{"formula": "Ge2 La2 Nb1 Ti1", "sg": "P4̄m2, No. 115", "xc": "r²SCAN+D3(BJ)+SOC", "V/N [A^3/atom]": 23.1}
{"formula": "Mg2NiN2", "sg": "C2/m", "xc": "r²SCAN+rVV10", "V/N [A^3/atom]": 11.8}
{"formula": "Mg1 S5 Se1 Zn5", "sg": "Cm, No. 8", "xc": "LDA", "harmonic average of the effective mass of holes over crystal directions [mₑ]": 0.364}
{"formula": "Mn3 Si1", "sg": "Pm3̄m, No. 221", "xc": "HSE06", "calculated energy gap [eV]": 0.00, "expt.": "Mn3 Si1 (Fm-3m): band gap 0 eV (metallic, no gap)"}
{"formula": "Cd3 Hg1 Te6 Zn2", "sg": "Cm, No. 8", "xc": "PET-MAD-S 1.6 (machine-learned potential)", "bulk modulus K [GPa]": 41}
{"formula": "Ag1 Al1 Ge1 Se4", "sg": "I4̄, No. 82", "xc": "MACE-MPA-0 (machine-learned potential)", "bulk modulus K [GPa]": 31}
{"formula": "YInCO", "sg": "R-3m", "xc": "PBEsol", "Debye temperature (elastic) [K]": 457.9}
{"formula": "Ca1 Ir1 Rh1", "sg": "Imma, No. 74", "xc": "MS-B86bl", "formation energy [eV/atom]": -0.34}
{"formula": "Ag2CdVS2Te2", "sg": "Fmm2", "xc": "r²SCAN", "remark": "without LO-TO splitting", "maximum zone-center phonon frequency (no LO-TO splitting) [1/cm]": 407}
{"formula": "YScAlN3", "sg": "P3m1", "case": "+0.8% uniaxial strain along [1-100]", "xc": "HSE06", "calculated energy gap [eV]": 1.35}
{"formula": "Cu1 In1 Pd2", "sg": "P4/mmm, No. 123", "case": "lattice parameters set to Ag₂CuIn values", "xc": "HSE06", "calculated energy gap [eV]": 0.00}
{"formula": "CsFeF6", "sg": "R-3m", "xc": "WC", "remark": "doubtful", "electron effective mass m* [mₑ]": 5.80}